First-principles data

| formula | symmetry | system | method | enthalpy of formation [eV atom⁻¹] | observed |
|---|---|---|---|---|---|
| orthorhombic GeSBrCl | Pna21 | - | r2SCAN meta-GGA | -0.71 | - |
| tetragonal Co2TeO6 | P42/mnm | - | r²SCAN+U | -1.18 | - |
| rhombohedral CoZn3Ga | R-3m | - | r2SCAN meta-GGA | -0.05 | - |
| triclinic Cs12Ag5CuGeTa5Te5S19 | P1 | - | r²SCAN+rVV10 | -1.10 | - |
| tetragonal NaBaZrSbO6 | P4/nmm | - | HSEsol | -2.61 | - |
| gadolinium zirconate pyrochlore | - | - | r2SCAN meta-GGA | -3.75 | - |
| perovskite ScRhO3 | - | - | r2SCAN meta-GGA | -2.35 | - |
| Hf3OTe2 | Immm | no spin | r²SCAN+rVV10 | -1.14 | - |
| Ni10CuZn7TlTe2 | I4mm | - | r2SCAN meta-GGA | -0.19 | - |
| orthorhombic Si8BC6N | Pmn21 | - | r2SCAN meta-GGA | -0.31 | - |
| cubic Lu2MgS4 | Fd-3m | - | HSEsol | -2.10 | - |
| cubic LaIn3 | Pm-3m | - | r2SCAN meta-GGA | -0.59 | formation enthalpy -209 kJ/mol (AuCu3 type, 298 K, calorimetry) |
| cubic Nb4Mo3Ge | Im-3m | - | r2SCAN meta-GGA | -0.17 | - |
| tetragonal PbVO3 | - | - | r²SCAN+rVV10 | -2.17 | - |
| Pt4Cu3 | R-3m | - | r2SCAN meta-GGA | -0.16 | - |
| rhombohedral Zr11Sn2N10 | R-3m | - | r2SCAN meta-GGA | -1.72 | - |
| tetragonal Na2ThBr4Cl2 | P42/mnm | - | r2SCAN meta-GGA | -2.04 | - |
| La4Cu3Ge2O6 | C2/m | - | r2SCAN meta-GGA | -2.32 | - |
| NaY2F7 | R-3m | - | r2SCAN meta-GGA | -4.14 | - |
| monoclinic Bi2HgO4 | P21/c | - | r²SCAN+D4 | -1.01 | - |
| Bi3Ge5PoO15(BO3) | P1 | - | r²SCANh | -1.65 | - |
| orthorhombic K2LuHfO3N | Pnma | - | r²SCAN+rVV10 | -2.64 | - |
| trigonal Bi4GeTe4 | P-3m1 | - | rev-vdW-DF2 | -0.14 | - |
| orthorhombic LuYAl2O6 | Ibca | - | r2SCAN meta-GGA | -3.60 | - |